1. a-InGaO (In:Ga = 1:5), Ga atom (bonded to 4 O; 2.67 Å from the defect) at an O vacancy holding one H (charge -1; as H on metal; the missing O was bonded to 1 In and 2 Ga; nearest metals Ga at 1.6 Å, Ga at 2.0 Å, In at 2.2 Å, Ga at 3.3 Å and Ga at 3.3 Å): HSE06 on r²SCAN geometries (remark: such values missed their lab check; a learned potential made the glass; metals trap two of the electrons, and in HSE06 such forms are almost never as stable as charge +1) ⁷¹Ga QCC (C_Q) -13.8 MHz
2. a-GaZnO (Ga:Zn = 2:1), Ga atom (with a share of the trapped electrons; neighbours O at 1.89, 1.91 and 1.95 Å; nearest metal Ga at 2.47 Å; 4.14 Å from the defect) at interstitial H (charge -1; as a hydroxyl; nearest metals Ga at 2.5 Å, Ga at 2.7 Å, Ga at 3.1 Å, Ga at 3.3 Å and Ga at 3.3 Å): LAK ΔSCF on r²SCAN geometries (remark: not checked against measurements; a learned potential made the glass; metals trap two of the electrons; includes a lasting rearrangement of the glass; without the cell's charged background, about 0.2 eV higher per unit of positive charge) Ga 2p BE shift vs. mean Ga BE of the defect-free film -0.02 eV
3. O vacancy in amorphous In–Ga–Zn–O with a cation ratio In:Ga:Zn of 2:1:3, EF at the CBM, referenced to ½O₂: r2SCAN meta-GGA (remark: a learned potential made the glass; not checked against measurements) SD of E_form over sites (charge state +2) 0.73 eV
4. alpha-Al₂O₃, aluminum-site calcium neighboring oxygen-site chlorine, charge +2, spin 1, about C1 symmetry, nucleus: Al with 6 O at 1.78 to 2.24 Å, 2.24 Å from the atom with the most spin: PBEsol on HSE06 geometries (remark: the isotropic part lacks core polarization) ²⁷Al Fermi contact coupling A_iso -6.56 MHz, ²⁷Al dipolar hyperfine coupling b (A∥ = a_iso + 2b) 0.04 MHz
5. Ga1 In1 O4 Zn1 (space group P2/m), zinc-site lithium neighboring indium-site tungsten, Ga and Zn ordered in rows, charge +1, spin 1/2, on the In site with 6 O at a mean 2.19 Å, about C1 symmetry, nucleus: In with 6 O at 2.14 to 2.26 Å, 3.34 Å from the atom with the most spin: PBEsol on HSE06 geometries (remark: sensitive to the k-mesh; the isotropic part lacks core polarization) A_iso(¹¹⁵In) 697 MHz, anisotropic ¹¹⁵In hyperfine interaction constant b (A∥ = a + 2b) 6.04 MHz
6. aqueous oxidation of the Si-Si bond of SiH3-SiH3 (a cluster model of silicon) by H2O2 with H3O⁺, extra explicit H2O: 3, etchant: 1 M and preassociated, oxidation: single-step: r²SCAN-D4/SMD//B3LYP-D4 (remark: this method missed its lab check; the change with temperature is unreliable; another saddle is lower in this method) log10 k (Eyring, per bond, k in s⁻¹, 80 °C, 1 M preassociated etchant) -3.1
7. beta-Ga2O3 (space group C2/m), Au on Ga's site, on the Ga site with 6 O neighbours at a mean 2.00 Å, net spin 0 μB at charge 0 and 1 μB at charge -1: DD-r²SCAN (remark: the host also self-traps holes; such barriers missed their lab check, and real ones can be far lower) hole capture barrier from Marcus theory (initial charge state -1) 0.92 eV
8. Si-I, copper interstitial, charge 0, spin 1/2, about Td symmetry, nucleus: Si with 4 Si at 2.36 Å, 4.69 Å from the atom with the most spin, mean of 4 alike: r²SCAN on HSE06 geometries (remark: probably depends on the cell's size; the isotropic part lacks core polarization) ²⁹Si isotropic hf coupling (Axx + Ayy + Azz)/3 -24.9 MHz, A_dip(²⁹Si) (A∥ = A_iso + 2A_dip) -0.41 MHz